DFT results

Compound, System, Method, Remark, "Adlayer formation energy per adsorbate at 10.9/nm², with gaseous CH4 and H2 as reference states [eV]"
layer of CH adsorbed on the silicon/titanium-terminated (131) face of TiSi2 in the C54 structure (indexed with a < b < c), lateral cell area: 1.11 nm², rev-vdW-DF2, not checked against measurements; the surface itself rearranges, 1.26